Relaxed structures from a DFT study of an N vacancy near the interface of Si3N4 on Si(111)

They can include metastable forms and reference structures, such as a clean host or a free molecule. Learned potentials proposed many of the starting structures, and made any amorphous part.

A periodic cell (H50N165Si344, charge -1), relaxed in HSE06:
559
Lattice="11.5491 13.3358 0 -11.5491 13.3358 0 -0.9832 0.6514 26.3475" pbc="T T T"
Si -4.094 6.498 0.43
Si -0.382 6.693 0.434
Si 1.623 3.395 0.482
Si 3.628 6.942 0.523
Si 1.616 16.725 0.5
Si -4.107 19.827 0.455
Si -0.399 20.014 0.474
Si 3.623 20.261 0.561
Si 1.773 23.52 0.643
Si -5.867 10.201 0.71
Si 1.773 10.196 0.666
Si 5.698 10.217 0.717
Si -0.325 13.652 0.735
Si 11.223 13.656 0.711
Si -6.26 16.935 0.702
Si 5.296 16.939 0.694
Si -8.066 13.523 0.768
Si 3.498 13.528 0.774
Si -2.235 10.237 0.933
Si -2.23 23.571 0.924
Si -2.184 3.394 0.958
Si -2.201 16.723 0.991
Si -4.063 13.514 1.147
Si 7.494 13.525 1.136
Si 1.665 5.698 1.158
Si 1.655 19.024 1.186
Si -0.235 22.334 1.247
Si -0.235 9.002 1.254
Si -4.074 8.846 1.384
Si 7.478 8.846 1.389
Si -7.871 9.104 1.447
Si 3.687 9.11 1.439
Si -9.979 12.398 1.487
Si -6.086 12.402 1.543
Si 1.579 12.408 1.502
Si -6.103 19.104 1.512
Si 5.463 19.102 1.512
Si -2.197 5.669 1.565
Si 5.474 12.412 1.553
Si -8.054 15.722 1.564
Si 3.5 15.727 1.565
Si -4.28 15.81 1.605
Si 7.282 15.82 1.585
Si -2.214 18.998 1.601
Si -0.213 2.419 1.699
Si -0.221 15.752 1.717
Si -2.114 12.425 1.802
Si 9.438 12.426 1.789
Si 1.681 5.699 3.651
Si -0.219 9.018 3.711
Si 1.678 19.031 3.666
Si -0.222 22.354 3.708
Si -4.096 8.983 3.786
Si 7.453 8.984 3.789
Si 3.642 9.058 3.803
Si 3.638 22.395 3.809
Si -2.184 5.719 3.91
Si -9.919 12.401 3.859
Si -6.063 12.414 3.884
Si 1.637 12.404 3.869
Si 5.491 12.418 3.89
Si -7.988 15.73 3.909
Si 3.566 15.732 3.909
Si -4.155 15.759 3.942
Si 7.399 15.764 3.928
Si -6.035 19.09 3.878
Si -2.192 19.052 3.934
Si 5.524 19.091 3.877
Si -0.239 2.389 4.011
Si -0.24 15.724 4.025
Si -2.118 12.395 4.081
Si 9.431 12.397 4.071
Si 1.7 7.91 4.53
Si 1.697 21.247 4.532
Si -0.22 4.637 4.641
Si 3.572 4.626 4.629
Si -2.143 7.953 4.614
Si -7.975 11.278 4.608
Si -4.122 11.252 4.594
Si 3.579 11.275 4.61
Si 7.429 11.252 4.596
Si 3.579 17.963 4.628
Si -2.144 21.291 4.619
Si -6.019 7.961 4.67
Si 5.528 7.96 4.673
Si -0.209 11.213 4.684
Si -9.875 14.599 4.739
Si -6.058 14.628 4.707
Si -2.211 14.644 4.75
Si 1.679 14.602 4.743
Si 5.497 14.634 4.704
Si 9.339 14.647 4.741
Si -4.128 17.967 4.71
Si -0.223 17.971 4.653
Si 7.432 17.969 4.703
Si -0.214 24.548 4.682
Si 1.696 7.911 6.927
Si 1.696 21.251 6.926
Si -4.101 4.62 7.049
Si -0.252 4.613 7.012
Si -2.168 7.943 6.98
Si -6.029 7.961 7.023
Si 5.515 7.957 7.027
Si -7.958 11.283 6.952
Si -4.134 11.283 6.968
Si -0.231 11.272 7.023
Si 3.593 11.276 6.954
Si 7.413 11.28 6.97
Si -7.962 17.941 7.02
Si -0.251 17.947 7.017
Si 3.595 17.942 7.015
Si -2.168 21.28 6.982
Si -0.235 24.61 7.022
Si -9.872 14.614 7.086
Si -6.037 14.628 7.058
Si -2.208 14.622 7.095
Si 1.681 14.612 7.087
Si 5.516 14.629 7.055
Si 9.34 14.623 7.09
Si -4.108 17.955 7.054
Si 1.693 10.144 7.719
Si -2.194 10.178 7.709
Si -2.198 23.514 7.711
Si 1.693 23.486 7.714
Si -4.108 6.845 7.79
Si -0.232 6.83 7.759
Si 3.606 6.812 7.806
Si -6.047 10.194 7.792
Si 5.5 10.187 7.8
Si -11.81 13.517 7.841
Si -7.939 13.478 7.801
Si -0.258 13.515 7.839
Si 3.614 13.473 7.797
Si 1.662 16.85 7.846
Si -4.11 20.181 7.788
Si -0.23 20.166 7.754
Si 3.611 20.15 7.795
Si -2.184 3.502 7.864
Si 1.655 3.515 7.854
Si -4.14 13.493 7.865
Si 7.41 13.491 7.862
Si -2.186 16.838 7.861
Si -6.018 16.852 7.863
Si 5.537 16.853 7.859
Si -2.199 10.182 10.032
Si 1.687 10.176 10.043
Si -2.204 23.514 10.033
Si 1.691 23.522 10.036
Si -4.132 6.829 10.14
Si -0.235 6.818 10.109
Si -7.923 13.472 10.136
Si 3.628 13.461 10.131
Si -4.134 20.166 10.136
Si -0.228 20.154 10.099
Si -2.203 3.474 10.245
Si 1.639 3.52 10.236
Si 3.623 6.784 10.178
Si -6.051 10.197 10.154
Si 5.493 10.185 10.165
Si -11.807 13.553 10.213
Si -0.254 13.552 10.209
Si -2.201 16.814 10.238
Si 5.57 16.846 10.247
Si 1.651 16.854 10.221
Si 3.633 20.122 10.162
Si -4.148 13.489 10.261
Si 7.398 13.48 10.257
Si -5.983 16.849 10.251
Si -0.255 9.078 10.718
Si -0.251 22.416 10.697
Si -7.984 9.029 10.82
Si 3.556 9.023 10.847
Si -4.104 9.068 10.831
Si -7.941 15.703 10.847
Si 3.614 15.693 10.834
Si -4.106 22.398 10.845
Si -2.193 5.735 10.875
Si -9.858 12.401 10.883
Si -2.174 12.369 10.884
Si 1.691 12.391 10.879
Si 9.373 12.366 10.882
Si -2.19 19.076 10.859
Si 1.679 5.757 11.022
Si 1.693 19.09 10.998
Si -0.281 2.439 11.138
Si -6.076 12.371 11.112
Si 5.471 12.358 11.112
Si -0.273 15.778 11.115
Si -5.996 19.062 11.113
Si 5.553 19.06 11.112
Si -4.101 15.69 11.167
Si 7.446 15.678 11.165
Si -0.295 9.084 13.007
Si -0.279 22.419 12.979
Si -4.159 9.088 13.149
Si -7.95 15.708 13.148
Si 3.609 15.683 13.133
Si 3.485 22.393 13.129
Si -2.201 5.794 13.196
Si 3.46 9.043 13.163
Si 9.373 12.335 13.203
Si -2.173 12.352 13.208
Si 1.659 12.448 13.217
Si -9.887 12.464 13.221
Si -2.186 19.14 13.175
Si -4.16 22.408 13.166
Si 1.761 5.808 13.414
Si 1.792 19.141 13.38
Si 5.391 12.309 13.55
Si -0.292 15.911 13.55
Si -0.312 2.559 13.586
Si -6.153 12.341 13.55
Si 7.463 15.624 13.644
Si -4.077 15.655 13.646
Si -5.943 19.072 13.561
Si 5.602 19.067 13.563
Si -2.2 8.04 13.868
Si -0.211 11.255 13.906
Si -2.175 21.38 13.861
Si -0.205 24.585 13.885
Si -6.116 8.097 13.995
Si 5.421 8.085 14.012
Si 7.442 11.241 14.012
Si -4.107 11.258 14.009
Si 1.669 14.7 14.028
Si 1.543 21.406 14.034
Si 1.505 8.066 14.085
Si -9.88 14.714 14.057
Si -7.903 17.838 14.105
Si 3.653 17.808 14.093
Si -0.265 5.031 14.226
Si -8.159 11.132 14.157
Si 3.373 11.119 14.184
Si -0.237 18.373 14.175
Si -3.909 4.628 14.346
Si -2.016 14.412 14.292
Si 9.519 14.372 14.323
Si 5.319 14.537 14.343
Si -6.227 14.577 14.348
Si -3.888 18.001 14.351
H -3.926 11.061 15.479
H 7.623 11.051 15.48
N -1.904 8.211 15.587
N -6.163 8.724 15.609
N 5.347 8.662 15.643
N 0.126 11.221 15.646
N -1.834 21.545 15.564
N 0.131 24.539 15.62
N 1.965 14.775 15.733
N 3.549 17.194 15.693
N -8.013 17.26 15.715
N 1.072 21.771 15.742
N -0.571 5.865 15.836
N 0.998 8.433 15.8
N -8.548 10.466 15.789
N 2.979 10.454 15.82
N -9.583 14.813 15.763
H 7.134 15.375 15.814
H -4.433 15.503 15.816
N -0.503 19.198 15.775
N 9.798 13.527 15.87
N -1.716 13.6 15.852
N -3.439 4.727 16.036
H -2.217 9.103 15.958
N -3.404 18.143 16.035
H -2.175 22.407 15.974
N 4.79 14.542 16.07
N -6.76 14.615 16.072
H 6.119 8.348 16.225
H -5.401 8.401 16.198
Si -0.46 7.617 16.319
Si 1.308 10.101 16.344
Si -8.198 15.621 16.329
Si 3.357 15.555 16.311
Si -0.378 20.951 16.276
Si 1.334 23.44 16.3
H 1.533 14.111 16.378
H -10.031 14.162 16.412
Si -7.258 9.586 16.613
Si 4.282 9.564 16.643
Si -1.765 18.338 16.636
H -0.259 3.176 16.713
Si -1.831 4.973 16.67
Si -0.608 12.408 16.669
H -0.265 16.478 16.675
Si -0.635 25.673 16.677
N 7.187 15.482 16.825
N -4.366 15.596 16.827
N -1.237 16.704 16.844
N -1.232 3.369 16.908
Si 8.726 13.302 17.223
Si -2.806 13.404 17.193
N 7.021 12.921 17.32
N -4.525 13.038 17.269
Si 7.132 17.187 17.262
Si -4.398 17.3 17.27
Si 4.053 17.692 17.286
Si -7.484 17.769 17.302
H 3.15 7.634 17.355
Si 5.943 14.408 17.39
Si -5.602 14.517 17.384
H -3.415 7.863 17.52
N 5.663 17.866 17.505
N -5.874 17.977 17.491
H 3.239 20.964 17.489
H -8.054 12.447 17.571
H 3.509 12.355 17.588
H -3.267 21.134 17.56
N 3.526 8.498 17.734
N 5.213 10.534 17.679
N -6.364 10.597 17.665
N -1.92 11.941 17.66
N -10.96 13.033 17.735
N 0.641 13.049 17.732
H 2.042 18.776 17.658
N -1.947 25.154 17.66
N 3.659 21.843 17.772
H 2.05 5.356 17.89
N 3.27 16.184 17.893
N -8.263 16.252 17.909
N -0.77 8.186 18.043
Si -4.975 11.53 18.024
N 2.978 18.844 18.038
N -0.601 21.491 17.968
N 1.023 23.738 18
N 3.012 5.571 18.122
N 0.959 10.39 18.055
Si 6.633 11.382 18.114
N -1.817 19.131 18.146
N -2.001 5.811 18.167
H -11.34 13.84 18.224
H 0.306 13.88 18.215
Si -1.876 2.65 18.318
Si -1.884 16.072 18.292
Si -2.318 7.437 18.381
N 9.397 14.309 18.448
N -2.168 14.4 18.435
Si -2.136 20.756 18.424
N -3.748 10.382 18.504
N 3.213 12.091 18.521
N -8.351 12.189 18.505
N -3.346 3.563 18.641
N -3.336 17.003 18.647
N -3.751 23.51 18.636
Si -10.015 11.938 18.701
Si 1.54 11.931 18.723
H -1.396 18.658 18.933
H -1.572 5.366 18.97
N 5.125 14.715 19.013
N -6.411 14.772 19.013
Si 0.12 22.668 19.011
Si -0.054 9.407 19.054
Si -2.39 11.269 19.125
Si -2.351 24.432 19.142
H 0.167 3.445 19.2
Si 4.464 11.088 19.174
Si -7.126 11.172 19.168
H 0.156 16.872 19.17
Si -7.124 8.387 19.286
N -5.433 8.115 19.356
Si 3.68 8.306 19.407
N -0.57 16.221 19.438
N -0.574 2.815 19.474
N 5.88 11.998 19.529
N -5.69 12.078 19.476
H 7.339 14.374 19.546
Si -7.765 15.89 19.468
Si 3.777 15.866 19.455
H -4.214 14.496 19.57
Si -4.228 9.268 19.658
Si 3.1 18.901 19.748
Si 3.328 5.583 19.817
Si -4.12 22.255 19.824
Si -2.864 14.035 19.945
H -9.896 15.051 19.924
H 1.633 15.125 19.925
N -2.722 21.211 19.933
N 4.476 6.883 19.994
N -3.093 7.797 19.977
N -1.328 10.227 19.993
Si 8.689 13.935 19.956
N -1.125 23.522 19.997
N 3.712 20.46 20.139
Si -3.729 4.163 20.162
N -7.436 9.82 20.249
Si 5.573 13.534 20.172
Si -5.976 13.591 20.174
Si -3.703 17.608 20.181
N -4.909 5.41 20.279
N 4.13 9.769 20.257
N 8.552 12.254 20.297
N -3.023 12.364 20.31
N -7.4 17.423 20.324
N 4.092 17.482 20.266
N 1.206 22.326 20.336
N -10.047 11.963 20.437
N 1.469 12.007 20.45
N -4.884 18.8 20.386
Si -5.44 20.38 20.445
Si -4.723 7.018 20.452
N 0.829 9.08 20.51
N -9.095 15.309 20.493
N 2.45 15.31 20.501
N 1.551 19.418 20.546
N 1.738 6.127 20.579
Si 1.999 7.845 20.723
H -2.48 7.913 20.79
H -2.315 21.037 20.84
Si 2.206 21.011 20.827
N -2.226 4.506 20.908
N -2.195 17.863 20.938
Si -1.162 3.116 21.04
Si -1.149 16.479 21.016
N -4.379 9.942 21.196
N -2.33 15.126 21.181
N 9.171 15.11 21.157
N -4.672 16.577 21.216
N 6.801 16.572 21.219
Si -5.951 17.702 21.248
Si 5.536 17.741 21.209
N 7.18 9.823 21.258
N 4.363 12.935 21.278
N -7.192 12.971 21.263
Si 1.252 10.569 21.417
Si 1.343 23.815 21.356
Si -8.794 12.508 21.61
Si 2.756 12.521 21.617
N -4.996 14.011 21.577
N 6.543 14.001 21.56
Si 7.717 11.444 21.684
Si -3.854 11.557 21.702
N 0.392 3.928 21.778
Si -1.373 10.146 21.775
N 0.375 17.222 21.809
Si -1.336 23.381 21.765
Si 0.771 5.578 21.895
Si 0.696 18.888 21.923
Si -7.801 9.648 22.017
Si 3.727 9.657 22.022
Si -3.901 15.289 21.975
Si 7.611 15.278 21.955
N -5.021 7.354 22.125
Si -9.463 15.295 22.203
Si 2.07 15.311 22.215
N -5.247 20.675 22.209
N 2.714 8.253 22.283
N -8.823 10.933 22.325
N 2.684 10.938 22.324
N 2.72 21.592 22.372
Si -2.064 5.063 22.48
N -0.773 6.227 22.472
Si -4.968 8.977 22.524
Si -2.107 18.385 22.524
N 0.142 23.735 22.514
N 0.059 10.607 22.576
N -2.489 11.176 22.602
Si -6.08 13.149 22.57
Si 5.494 13.128 22.568
N -0.798 19.516 22.56
Si -5.024 22.274 22.586
N -2.44 24.442 22.574
N -1.937 8.717 22.73
N -9.132 13.67 22.768
N 2.431 13.69 22.771
N -1.926 21.991 22.781
N -6.32 18.24 22.895
N 5.228 18.31 22.861
N -6.491 9.544 23.049
N -5.057 11.888 22.993
N 6.544 11.881 22.985
N 5.02 9.611 23.082
H 2.647 18.841 23.108
H 2.639 5.508 23.188
N 0.601 15.245 23.209
N -10.942 15.265 23.179
N -1.569 3.608 23.345
N -3.436 5.544 23.283
N 1.71 5.9 23.323
N -8.218 16.013 23.265
N 3.34 16.037 23.258
N -3.477 18.893 23.311
N 1.72 19.218 23.294
Si -5.053 6.109 23.364
N -1.599 16.949 23.407
Si -5.108 19.434 23.393
Si 0.136 3.542 23.475
Si 0.096 16.85 23.505
Si -1.032 7.502 23.601
Si 1.991 7.582 23.726
N -3.737 15.232 23.68
N 7.82 15.247 23.656
Si -1.05 20.791 23.675
Si -2.671 9.919 23.776
Si 1.98 20.881 23.778
Si -2.666 23.212 23.774
N -6.597 13.896 24.024
N 4.974 13.907 24.01
Si -8.261 14.402 24.031
Si 3.309 14.419 24.025
Si -7.141 17.156 24.015
Si 4.416 17.189 23.997
N 0.443 8.268 24.073
N -4.287 9.524 24.062
Si -5.628 10.647 24.054
Si 5.941 10.671 24.068
N -4.295 22.85 24.096
Si 0.149 9.996 24.179
N 0.434 21.532 24.163
Si 0.166 23.265 24.174
Si -2.405 2.678 24.549
Si -5.19 14.841 24.569
Si 6.37 14.862 24.551
Si -2.422 16.005 24.59
H 3.895 8.097 24.93
N -1.423 10.149 24.92
H -9.559 11.204 24.944
Si 0.597 15.043 24.911
Si -10.962 15.054 24.886
N -5.956 16.284 24.924
N 5.617 16.319 24.879
N -1.405 23.485 24.905
Si -3.147 5.72 24.967
H 1.956 11.275 24.961
Si -3.19 19.039 24.997
H 3.912 21.324 24.964
N -4.775 6.449 25.129
N -1.821 6.888 25.094
N 2.982 7.698 25.129
N 0.638 3.495 25.153
H -6.61 12.241 25.211
H 4.97 12.281 25.234
N 0.637 16.821 25.174
H -5.267 16.965 25.24
H 6.303 16.994 25.208
N -4.81 19.764 25.171
N -1.855 20.195 25.152
N 2.976 20.994 25.172
N -1.19 1.48 25.334
N 1.091 10.864 25.283
H -1.477 11.071 25.333
H -8.141 18.907 25.308
H 3.392 18.908 25.312
N 1.105 24.168 25.259
H -1.448 24.42 25.289
N -6.495 11.24 25.376
N 5.095 11.283 25.398
N -9.4 14.325 25.383
N 2.175 14.328 25.388
N -1.192 14.808 25.362
N -7.662 18.02 25.393
N 3.905 18.038 25.384
N -2.966 4.052 25.558
H -3.879 13.296 25.616
H 7.663 13.311 25.599
N -3.007 17.371 25.592
H -3.423 11.276 25.846
H 8.138 11.272 25.837
N -4.48 14.069 25.867
N 7.08 14.096 25.855
